We ran transition-state theory on r2SCAN+rVV10 (no better than guessing on published processes) on the initial uptake of (1,3-cyclohexadiene)(p-cymene)ruthenium with no inhibitor on pristine Ru(0001) compared to a-Al₂O₃ with a surface OH density of 7.2 per nm² (gas-phase precursor at a pressure of 10 Pa) (remark: this method missed its lab check on sticking probabilities; first steps on ideal surfaces, not a film's selectivity; one patch of a glass that a learned potential made; the limits are for a further step that takes 1 s or no time; the slab has a lower form; this approach missed its lab check on selectivity; uptake on Al2O3 may be too low; uptake on Ru(0001) may be too high) and found that its lower limit of log10 of the uptake-rate ratio Ru(0001)/Al₂O₃ at 150 °C is 5.4, its lower limit of log10 of the uptake-rate ratio Ru(0001)/Al₂O₃ at 250 °C is 5.7, its lower limit of log10 of the uptake-rate ratio Ru(0001)/Al₂O₃ at 350 °C is 5.9, its upper limit of log10(R_Ru(0001)/R_Al₂O₃) for uptake at 150 °C is 15.0, its upper limit of log10(R_Ru(0001)/R_Al₂O₃) for uptake at 250 °C is 16.0 and its upper limit of log10(R_Ru(0001)/R_Al₂O₃) for uptake at 350 °C is 16.6.